DFT results

Y2O2(O2) (No. 12), T/K = 600
functional: r2SCAN meta-GGA
median mean free path of heat carriers: 17 nm
median speed of heat-carrying phonons: 3.7 km/s
τ_median of heat-conducting phonons: 4.2 ps

KDy2Cl7 (No. 14), T/K = 300
functional: r2SCAN+rVV10
median mean free path of heat carriers: 4.1 nm
median speed of heat-carrying phonons: 1.4 km/s
τ_median of heat-conducting phonons: 2.6 ps

Cu6GeNbS8 (No. 186), T/K = 300
functional: r2SCAN meta-GGA
median mean free path of heat carriers: 140 nm
median speed of heat-carrying phonons: 2.2 km/s
τ_median of heat-conducting phonons: 57 ps

tau-manganese aluminum (No. 123), T/K = 300
functional: r2SCAN meta-GGA
median mean free path of heat carriers: 23 nm
median speed of heat-carrying phonons: 3.3 km/s
τ_median of heat-conducting phonons: 6.9 ps

Y3ONTe2 (No. 62), T/K = 300
functional: r2SCAN meta-GGA
median mean free path of heat carriers: 19 nm
median speed of heat-carrying phonons: 1.9 km/s
τ_median of heat-conducting phonons: 9.6 ps

Nb3Al2C (No. 213), T/K = 300
functional: r2SCAN meta-GGA
median mean free path of heat carriers: 62 nm
median speed of heat-carrying phonons: 4.0 km/s
τ_median of heat-conducting phonons: 17 ps

Rb2LuScS4 (No. 164), T/K = 600
functional: r2SCAN+rVV10
median mean free path of heat carriers: 9.9 nm
median speed of heat-carrying phonons: 2.2 km/s
τ_median of heat-conducting phonons: 5.2 ps

BaCaV2O7 (No. 62), T/K = 300
functional: r2SCAN meta-GGA
median mean free path of heat carriers: 1.3 nm
median speed of heat-carrying phonons: 1.6 km/s
τ_median of heat-conducting phonons: 0.83 ps

CrBe2 (P63/mmc), at 600 K
functional: r2SCAN meta-GGA
median mean free path of heat carriers: 41 nm
median speed of heat-carrying phonons: 5.4 km/s
τ_median of heat-conducting phonons: 7.5 ps

Sr3BN3 (No. 123), T/K = 600
functional: r2SCAN meta-GGA
median mean free path of heat carriers: 5.8 nm
median speed of heat-carrying phonons: 2.7 km/s
τ_median of heat-conducting phonons: 2.3 ps

A7 phosphorus, T/K = 300
functional: r2SCAN+rVV10
median mean free path of heat carriers: 28 nm
median speed of heat-carrying phonons: 3.5 km/s
τ_median of heat-conducting phonons: 7.0 ps

MgCd2O3 (No. 164), T/K = 300
functional: r2SCAN meta-GGA
median mean free path of heat carriers: 17 nm
median speed of heat-carrying phonons: 2.7 km/s
τ_median of heat-conducting phonons: 7.2 ps